DFT results

Crystal; Symmetry; Functional; Result
LaZn3Ga4; P4/mmm; DFT (r2SCAN); "elastic constant (C11) 125 GPa; elastic constant (C12) 46.1 GPa; elastic constant (C13) 49.9 GPa; elastic constant (C33) 152 GPa; elastic constant (C44) 55.1 GPa; elastic constant (C66) 37.4 GPa"
MnIn2Zr2S6; C2/m; DFT (r2SCAN); "elastic constant (C11) 94.5 GPa; elastic constant (C12) 26.5 GPa; elastic constant (C13) 18.3 GPa; elastic constant (C22) 82.0 GPa; elastic constant (C23) 11.0 GPa; elastic constant (C33) 64.0 GPa"
AgPdCrO4; Imma; r2SCAN+U; "elastic constant (C44) 55.1 GPa; elastic constant (C55) 40.2 GPa; elastic constant (C66) 28.6 GPa"
Y3Ag4SnS8; R-3m; DFT (r2SCAN); "elastic constant (C11) 128 GPa; elastic constant (C12) 57.5 GPa; elastic constant (C13) 50.1 GPa; elastic constant (C33) 83.1 GPa; elastic constant (C44) 10.8 GPa; elastic constant (C14) 2.2 GPa"